Simulation summary

W₂SnS₆ (P3m1, #156), biaxial ε_∥ = -1%, (0001) plane by r2SCAN+D3(BJ) -> strain perpendicular to the (0001) plane 0.419 %
AgNi2IO6 (R3), -2% biaxial strain in the (0001) plane by HSE06 (remark: not the ground state) -> strain perpendicular to the (0001) plane 1.769 %
NbWMn₄ (P3̄m1, #164), biaxial ε_∥ = +2%, (0001) plane by r2SCAN -> strain perpendicular to the (0001) plane -1.706 %
Cd₇ZnSeTe₇ (R3m, #160), biaxial ε_∥ = +1%, (0001) plane by r2SCAN -> strain perpendicular to the (0001) plane -0.783 %
4Hb-TaS₂, biaxial ε_∥ = +1.5%, (0001) plane by r2SCAN+D3(BJ) -> strain perpendicular to the (0001) plane -0.597 %
Hf₄ZrS₉Te (P3m1, #156), biaxial ε_∥ = -1%, (0001) plane by r2SCAN+D3(BJ) -> strain perpendicular to the (0001) plane 0.481 %
YAgSn (P6₃mc, #186), biaxial ε_∥ = +3.6%, (0001) plane by r2SCAN -> strain perpendicular to the (0001) plane -2.104 %
SrAg₄Zn (P6̄m2, #187), biaxial ε_∥ = +3%, (0001) plane by r2SCAN -> strain perpendicular to the (0001) plane -2.444 %
SbBSe (R3̄m, #166), biaxial ε_∥ = +3%, (0001) plane by r2SCAN+rVV10 -> strain perpendicular to the (0001) plane -1.294 %
AlGa₃AsSb₃ (P3m1, #156), biaxial ε_∥ = -2%, (0001) plane by r2SCAN -> strain perpendicular to the (0001) plane 0.787 %
CaPdPO6 (P312), -3.6% biaxial strain in the (0001) plane by r2SCAN -> strain perpendicular to the (0001) plane 3.623 %
TiPt₂Se₃Te₃ (P31m, #157), biaxial ε_∥ = +1.2%, (0001) plane by r2SCAN+D3(BJ) -> strain perpendicular to the (0001) plane -2.720 %